Computed values

Q: What does LDA give for Sn_In (site 1 of 2) in In2Al4P5As [P3m1] (12.5% Sn) (remark: doubtful: the moment doesn't fit the electron count, so bands are partly filled on this k-mesh)?
A: The net spin moment of the cell is 0.628 μB and the largest spin moment on one atom is 0.058 μB.